Formula, Space group, Method, Plasma frequency [eV], Rms Fermi velocity [×10⁵ m/s], Resistivity times mean free path [×10⁻¹⁶ Ω m²], Lowest plasma frequency [eV], Highest plasma frequency [eV], Resistivity times mean free path along best axis [×10⁻¹⁶ Ω m²]
Y2RuRhAl, Imm2, r2SCAN, 3.89, 4.85, 16.6, 3.13, 5.01, 10.5
Y8PtSb3Te4, R-3m, r2SCAN+rVV10, 2.29, 3.96, 41.4, 2.26, 2.35, 38.8